Simulation summary

[HSE06 ΔSCF on r2SCAN geometries] 4H-SiC, Ir substitutional on Si, 4H polytype, charge +1, on the Si site with 4 C at 1.88 to 1.89 Å, atom: Si with 4 C at 1.87 to 1.90 Å, 3.1 Å from the defect (remark: such values missed their lab check; the frozen core may make Si's shifts 10 to 20% too large): Si 2p core-level shift relative to the same site in the perfect crystal = 0.35 eV, ΔE_B(Si 2p) relative to the perfect-crystal Si site average = 0.33 eV
[PBEsol ΔSCF on r2SCAN geometries] diamond cubic Si, complex of interstitial Ni and a Se substitutional, charge 0, atom: Si with 3 Si at 2.33 to 2.35 Å and 1 Se at 2.48 Å, 2.5 Å from the defect (remark: such values missed their lab check; one k-point can split like atoms by about 0.3 eV; the frozen core may make Si's shifts 10 to 20% too large): Si 2p core-level binding energy shift from the defect-free crystal = 0.30 eV
[r2SCAN ΔSCF on HSE06 geometries] coherent epitaxial Si0.5Ge0.5 film on Si(001), Si atom (bonded to 4 Si at 2.34 to 2.36 Å; 3.9 Å from the defect's centre; 3.4 Å into the Si from the interface) at a Si vacancy (charge 0; 3.4 Å into the Si from the interface) in a stack (remark: atoms' shifts narrowly missed their lab check; one small model of the interface; the frozen core made Si's shifts 12% too large in test molecules): Si 2p core-level shift relative to the same atom in the defect-free structure = -0.17 eV
[r2SCAN ΔSCF on HSE06 geometries] SiO2 on Si0.75Ge0.25(110) biaxially strained to the Si lattice constant, Si atom (bonded to 1 O at 1.64 Å, 1 N at 1.82 Å and 2 Si at 2.43 to 2.47 Å; bonded to the added N; 0.8 Å into the Si0.75Ge0.25 from the interface) at a Si dangling bond (backed by three Si, a centre of the Pb family) with N in place of the Si (charge 0; 1.2 Å into the Si0.75Ge0.25 from the interface) in a stack (remark: atoms' shifts narrowly missed their lab check; one small model of the interface; the frozen core made Si's shifts 12% too large in test molecules): Si 2p XPS peak shift towards higher binding energy from the mean peak position inside defect-free Si0.75Ge0.25 = 1.90 eV
[HSE06 ΔSCF] amorphous SiO2 on amorphous InGaZnO4 (model 2), Si atom (bonded to 1 H at 1.48 Å and 3 O at 1.62 to 1.64 Å; bonded to the added H; 0.8 Å into the amorphous SiO2 from the interface) at an O vacancy with added H (charge +1; 0.1 Å into the amorphous SiO2 from the interface) in a stack (remark: atoms' shifts narrowly missed their lab check; one small model of the interface; includes a wider rearrangement of the stack; the frozen core made Si's shifts 12% too large in test molecules): Si 2p core-level shift relative to the same atom in the defect-free structure = -0.07 eV
[PBEsol ΔSCF on HSE06 geometries] monoclinic HfO2(001) film on an amorphous SiO2 substrate, Si atom (bonded to 5 O at 1.66 to 1.80 Å; 2.6 Å from the defect's centre; 0.5 Å into the amorphous SiO2 from the interface) at an O vacancy (charge +2; 2.0 Å into the amorphous SiO2 from the interface) in a stack (remark: atoms' shifts narrowly missed their lab check; one small model of the interface; atoms move off their sites; the frozen core made Si's shifts 12% too large in test molecules): Si 2p core-level shift relative to the same atom in the defect-free structure = 0.54 eV, initial-state part of the defect-induced Si 2p BE shift (same atom, with vs. without the defect) = 0.84 eV, screening part of the defect-induced Si 2p core-level shift (same atom, with vs. without the defect) = -0.30 eV
[PBEsol ΔSCF on HSE06+D3(BJ) geometries] amorphous SiO2 on monolayer MoS2, Si atom (bonded to 3 O at 1.61 to 1.66 Å and 1 Si at 2.35 Å; 1.3 Å from the defect's centre; 2.0 Å into the amorphous SiO2 from the interface) at an O vacancy (charge 0; 1.8 Å into the amorphous SiO2 from the interface) in a stack (remark: atoms' shifts narrowly missed their lab check; one small model of the interface; the frozen core made Si's shifts 12% too large in test molecules): Si 2p core-level shift relative to the same atom in the defect-free structure = -0.76 eV, initial-state part of the defect-induced Si 2p BE shift (same atom, with vs. without the defect) = -0.33 eV, screening part of the defect-induced Si 2p core-level shift (same atom, with vs. without the defect) = -0.43 eV
[HSE06 ΔSCF] Si4O5N2/Si(001), Si atom (bonded to 1 O at 1.65 Å, 2 N at 1.75 to 1.80 Å and 1 Si at 2.48 Å; 1.4 Å from the defect's centre; 3.8 Å into the amorphous Si4O5N2 from the interface) at an O vacancy (charge 0; 4.2 Å into the amorphous Si4O5N2 from the interface) in a stack (remark: atoms' shifts narrowly missed their lab check; one small model of the interface; the frozen core made Si's shifts 12% too large in test molecules; includes this model's interface dipole): Si 2p XPS chemical shift from the mean binding energy inside the defect-free silicon = 3.18 eV